Compound & Symmetry & System & Functional & Remark & Result \\
\hline
GeHfO$_{4}$ & P-42$_{1}$m, No. 113 & - & AM05 & - & energy of formation -2.5 eV/atom \\
InI & - & sheet, +1% uniaxial strain in its plane, at right angles to a shortest lattice vector & GLLB-SC & doubtful & hole mass (harmonic mean over directions) 0.427 m_e \\